{"formula": "SrBi2O6", "sg": "P-31m", "xc": "DD-r²SCANH with spin-orbit coupling", "theoretical bandgap [eV]": 3.99, "experiment": "optical gap = 1.93 eV (diffuse reflectance)"}
{"formula": "Sc2V4O9", "sg": "P-3c1", "xc": "HSE06", "theoretical bandgap [eV]": 2.50}
{"formula": "LuBi23Ge2O40", "sg": "P1", "xc": "r²SCANh", "theoretical bandgap [eV]": 3.66}
{"formula": "In2Ta3Se6", "sg": "P-6m2", "xc": "r²SCAN+rVV10", "theoretical bandgap [eV]": 0.00}
{"formula": "CaGaO(BO3)", "sg": "Ccc2", "xc": "HSE06", "theoretical bandgap [eV]": 5.86}
{"formula": "ilmenite-type ZnGeO3", "sg": "R-3", "xc": "r²SCANh", "theoretical bandgap [eV]": 4.27}
{"formula": "CsNbN2", "sg": "Fd-3m", "xc": "HSE06", "theoretical bandgap [eV]": 2.57}
{"formula": "SrCu2Ge2", "sg": "I4/mmm", "xc": "r²SCAN", "theoretical bandgap [eV]": 0.00}